Crystal	Space group	Case	Theory	Remark	Surface energy [J/m²]
BeGeLu	P-6m2	(10-12) face	r2SCAN+rVV10	-	2.04
Ca6ZrO8	Fm-3m	(311) surface	r²SCAN	-	1.42
Ti2MnBe	Fm-3m	(110) surface, no spin	r²SCAN	-	2.53
Mn<sub>3</sub>Ru<sub>13</sub>	Amm2	(111) face	r²SCAN	-	2.36
TaGe	P213	(111) surface	r²SCAN	-	2.11
SrSmFeO4	I4mm	(001) surface	r²SCAN	may be polar	1.07
LiNb<sub>10</sub>O<sub>18</sub>	P2<sub>1</sub>/c	(011) face	r²SCAN	-	0.96
Sc6Ni5	Immm	(011) surface, no spin	r²SCAN	-	1.47
Ba3Bi5	Fdd2	(001) surface	r2SCAN+rVV10	-	0.48
HfCoGe	Pnma	(112) surface	r²SCAN	-	2.05
α-BaZn2As2	Pnma	(111) surface	r²SCAN	-	0.68
Fe<sub>6</sub>Ge<sub>4</sub>Li	R-3m	(10-11) face	r²SCAN	-	1.32
BiO<sub>4</sub>Re	Cmcm	(100) face	r²SCAN	-	1.07
Mg<sub>2</sub>Ni<sub>3</sub>O<sub>8</sub>	R-3m	(01-15) face, spin polarisation off	r2SCAN+U	may be polar	1.52
O<sub>6</sub>SbTiY	P312	(0001) face	r²SCAN	-	1.29
AlPRb	C2/m	(001) face	r²SCAN	-	0.18
SSc<sub>2</sub>	P4/nmm	(001) face	r²SCAN	-	0.57
O<sub>10</sub>Sr<sub>5</sub>Ta<sub>2</sub>	P2<sub>1</sub>	(20-1) face	r²SCAN	-	0.96
BaSrZr2O6	Cmmm	(110) surface	r²SCAN	-	1.29
MoRh<sub>2</sub>	Pnma	(103) face	r²SCAN	-	2.74
CaLaCoNbO6	Pc	(11-3) surface	r²SCAN	-	1.22
P<sub>3</sub>Ti<sub>5</sub>	Pnma	(111) face	r²SCAN	-	1.82
CoSb<sub>3</sub>Zr<sub>5</sub>	P6<sub>3</sub>/mcm	(11-20) face	r²SCAN	-	1.34
Ag2CdGeS4	I-4	(112) surface	r2SCAN+rVV10	-	0.65
SbTeS3	P21/m	(110) surface	r2SCAN+rVV10	perhaps lowered by a distortion	0.11
CuGaMnS<sub>3</sub>	I-42d	(105) face	r²SCAN	-	0.63
GeHLaZn	P3m1	(11-22) face	r2SCAN+rVV10	may be polar	1.36
AsPSnZn	I2<sub>1</sub>2<sub>1</sub>2<sub>1</sub>	(101) face	r2SCAN+rVV10	-	0.85
Ir<sub>2</sub>Mg<sub>3</sub>Y<sub>4</sub>	P2/m	(10-2) face	LDA	-	0.97
Bi<sub>3</sub>In<sub>5</sub>	I4/mcm	(114) face	LDA	-	0.48
OSc<sub>3</sub>Tl	Pm-3m	(100) face	r2SCAN+rVV10	-	1.37
GaOZr<sub>3</sub>	Cmcm	(130) face	r²SCAN	-	1.57